First-principles data

When L10 NiZn(110) surface (film thickness 5.8 Å) is calculated with DFT-PBE, the surface energy per unit area is 1.58 J/m^2. When Pd4As3PBr4 in P1, triclinic is calculated with LAK (remark: doubtful: it includes the strain energy of another functional's geometry), the formation energy is -0.27 eV per atom. When TiAg in P4/nmm, tetragonal is calculated with DFT-PBE (remark: doubtful), the average Fermi velocity is 3.876 10⁵ m/s. When MnSb4(110) surface in C2/m, monoclinic (film thickness 7.9 Å) is calculated with PET-OMat-S (machine-learned potential), the surface energy per unit area is 0.59 J/m^2. As measured, bulk CoFe (phase not stated) has a band gap of 0 eV (metallic, no gap). We ran DFT-PBE on CoFe(11-20) surface in R-3m, rhombohedral (film thickness 7.6 Å) and found that its calculated VBM–CBM gap is 0.00 eV. We ran GFN1-xTB (tight binding) on ZrGeSi4N8 in Pm, monoclinic (remark: doubtful: the cell and its end members may not have kept one structure) and found that its excess enthalpy over a mechanical mixture of P21/m GeSi2N4 and P21/m ZrSi2N4 is -139.6 meV/atom. When PdNiGeSi(001) surface in P2_1/m, monoclinic (film thickness 6.0 Å) is calculated with r²SCAN+rVV10, the density of states within about 0.2 eV of the Fermi energy is 0.460 states/eV per atom. We ran DFT-PBE on zirconium diarsenide(001) surface in Pnma, orthorhombic (film thickness 4.6 Å) and found that its surface energy per unit area is 0.95 J/m^2. When WMo3N4 in Fmm2 is calculated with DFT-r2SCAN, the density of states within about 0.4 eV of the Fermi energy is 0.514 states/eV per atom. When NiPd(11-20) surface in R-3m, rhombohedral (film thickness 7.9 Å) is calculated with DFT-PBE, the magnetization M is 0.53 μB/atom. We ran rev-vdW-DF2 on the point defect Vac_Se^0 (site 1 of 2) in ordered HfS0.5SeTe0.5 in Pm, monoclinic (24 atoms per supercell, pure elements as reference) (remark: doubtful: it includes the strain energy of another functional's geometry) and found that its defect formation enthalpy ΔH_f is 3.47 eV. When TiPdSi2(010) surface in P2_1/m, monoclinic (film thickness 7.0 Å) is calculated with DFT-PBE (remark: doubtful: it includes the strain energy of another functional's geometry), the surface energy per unit area is 1.32 J/m^2. We ran DFT (LDA) on In2AlPAs2(010) surface in Cm, monoclinic (film thickness 8.3 Å) and found that its mean nearest-neighbour distance is 2.426 angstrom, its height difference between the highest and lowest nuclei in the film is 6.816 angstrom and its shortest nearest-neighbor distance is 2.309 angstrom. When B27 titanium monosilicide(001) surface (film thickness 9.9 Å) is calculated with DFT (LDA), the mean nearest-neighbour distance is 2.429 angstrom, the height difference between the highest and lowest nuclei in the film is 9.039 angstrom and the shortest nearest-neighbor distance is 2.350 angstrom. When Heusler VMn2Al(110) surface (film thickness 8.1 Å) is calculated with DFT-PBE (remark: doubtful), the magnetization M is 0.75 μB/atom. We ran DFT-PBEsol on H2Cd2O2BrCl in P3m1, trigonal and found that its a is 3.697 angstrom and its lattice parameter c is 10.40 angstrom. When a film with its surfaces parallel to the (100) planes of LiNiP (about 8 Å thick, orientation given in the ordered crystal's axes, with silver in place of the outermost lithium) is calculated with DFT-PBE, the work function φ is 4.93 eV. We ran DFT-PBEsol on a vanadium atom occupying a hafnium lattice site (site 1 of 6) in Hf2CN in Pm, monoclinic (V doping level: 8.33%) and found that its density of states within about 0.4 eV of the Fermi energy is 0.270 states/eV per atom. When the (11-20) surface of LaLuO3 in P3m1 (5.6 Å film) is calculated with revPBE, the ionization potential (IP) is 3.65 eV. When the point defect Sb_Sn (next to 4 Si) in ordered Si0.5Ge0.3Sn0.2 in R3m, rhombohedral (Sb doping level: 25%) is calculated with DFT-r2SCAN, the a is 4.044 angstrom, the lattice parameter c is 50.20 angstrom, the ⟨d⟩ from the doped site to its 4 NNs is 2.621 angstrom and the per-atom volume change ΔV/V_0 is 0.261 %. We ran MACE-MPA-0 (machine-learned potential) on TaNb3P4 in C2 and found that its transverse wave speed c_T in a polycrystalline solid is 3.854 km/s and its elastic Debye temperature θ_D is 511.6 K. When ordered In0.4Ga0.2Al0.4As(010) surface in Cm, monoclinic (film thickness 6.2 Å) is calculated with PW91, the CBM depth below vacuum is 4.69 eV. When CoNi(11-20) surface in P-6m2, hexagonal (film thickness 6.1 Å) is calculated with DFT-PBEsol, the density of states within about 0.2 eV of the Fermi energy is 1.382 states/eV per atom, the spin polarization near E_F is -77.82 % and the maximum local spin moment is 1.964 μB. When the point defect Vac_Sn^0 in Pt2CdSn in P-6m2, hexagonal (32 atoms per supercell, pure elements as reference) is calculated with SevenNet-l3i5 (machine-learned potential), the defect formation enthalpy ΔH_f is 2.63 eV.